First-principles data

Si dangling bond (backed by three O) with added H near the interface of SiO2 on Si(001) under 1.5% biaxial tension, in the amorphous SiO<sub>2</sub>, 3.6 Å away from interface 2 by r²SCAN (remark: one site in one model; a lower structure may be missing; the same calculation in HSE06 missed its lab check) => H binding energy (positive if bound) relative to interstitial H 5.2 Å into amorphous SiO<sub>2</sub>, Fermi level at the VBM of Si 2.76 eV, E<sub>bind</sub>(H) referenced to H interstitial 5.2 Å deep in a-SiO<sub>2</sub>, E<sub>F</sub> = (E<sub>V</sub> + E<sub>C</sub>)/2 of Si, positive for binding 3.02 eV, hydrogen binding energy relative to the interstitial 5.2 Å inside amorphous SiO<sub>2</sub>, with the Fermi level at the silicon conduction band minimum (positive if bound) 3.27 eV